A C atom (in C11H25HfN3; bonded to 3 H and N; 3.0 Å above the adsorbate-free surface's top heavy atom; one of 5 alike) of reacted HfCp(NMe2)3 (turned into C11H25HfN3 (with H2 from the slab, on O)) on α-quartz SiO2(0001) with 9.7 geminal silanols per nm² (coverage 0.70 per nm²) was studied in PBEsol ΔSCF on r²SCAN+rVV10 geometries (remark: not checked against measurements; other products may be lower), where its core-level C 1s binding-energy shift (relative to C bonded to 3 H and N in gaseous HfCp(NMe2)3) equals 1.02 eV. A C atom (in CF; bonded to F, and to 4 Mo of the surface) of reacted CF2 (split into CF (on Mo) and F (on Mo)) on bare Mo(110) (coverage 0.89 per nm²) was studied in PBEsol ΔSCF on r²SCAN+rVV10 geometries (remark: not checked against measurements; other products may be lower), where its core-level C 1s binding-energy shift (relative to C bonded to 2 F in gaseous CF2, after adding the adsorbate-free surface's work function) equals -8.73 eV. Within r²SCAN ΔSCF on r²SCAN+rVV10 geometries, a C atom (bonded to 2 H, C and Si) of intact adsorbed (3-aminopropyl)triethoxysilane on hydroxylated monoclinic HfO2(-111), with 2.3 terminal OH and 2.3 bridging OH per nm² (coverage 0.76 per nm²) (remark: not checked against measurements; partly dissociated, with a bond stretched by over 18%; a bond of the surface opens) is found to have a core-level C 1s binding-energy shift (relative to C bonded to 2 H, C and Si in gaseous APTES) of -0.74 eV, an initial-state part of the C 1s shift (relative to C bonded to 2 H, C and Si in gaseous APTES) of 0.37 eV and a final-state (screening) part of the C 1s shift (relative to C bonded to 2 H, C and Si in gaseous APTES) of -1.11 eV. Within r²SCAN ΔSCF on r²SCAN+rVV10 geometries, a C atom (bonded to 3 H and Si; one of 3 alike) of intact adsorbed SiMe3(OEt) on clean Ru(0001) (at a coverage of 0.99/nm²) (remark: not checked against measurements; at best metastable, as a reacted form is lower; the hole is probably overscreened in this small cell; a charge-transfer final state, so the main line may lie higher) is found to have a core-level C 1s binding-energy shift (relative to C bonded to 3 H and Si in gaseous SiMe3(OEt), after adding the adsorbate-free surface's work function) of 0.43 eV and a final-state (screening) part of the C 1s shift (relative to C bonded to 3 H and Si in gaseous SiMe3(OEt), after adding the adsorbate-free surface's work function) of -1.26 eV. A C atom (in C12H27HfO3; bonded to O and 3 C; one of 3 alike) of the adsorbed product of the step O-H* + Hf(OtBu)4 → O-Hf(OtBu)3* + tBuOH on hydroxyl-covered (0001) face of alpha-Al2O3 bearing 15.3 bridged OH groups per square nanometre (at a coverage of 0.73/nm²) was studied in r²SCAN ΔSCF on r²SCAN+rVV10 geometries (remark: not checked against measurements; the product may have lower forms), where its core-level C 1s binding-energy shift (relative to C bonded to O and 3 C in gaseous Hf(OtBu)4) equals -1.26 eV, its initial-state part of the C 1s shift (relative to C bonded to O and 3 C in gaseous Hf(OtBu)4) equals -0.53 eV and its final-state (screening) part of the C 1s shift (relative to C bonded to O and 3 C in gaseous Hf(OtBu)4) equals -0.73 eV. A C atom (in C6H18N3Zr; bonded to 3 H and N; one of 6 alike) of the adsorbed product of the step Si-H* + Zr(NMe2)4 → Si-Zr(NMe2)3* + HNMe2 on 2×1-reconstructed Si(100) slab with both atoms of every dimer singly H-terminated (at a coverage of 0.85/nm²) was studied in HSE06 ΔSCF on r²SCAN+rVV10 geometries (remark: not checked against measurements; the product may have lower forms), where its core-level C 1s binding-energy shift (relative to C bonded to 3 H and N in gaseous Zr(NMe2)4) equals -0.04 eV.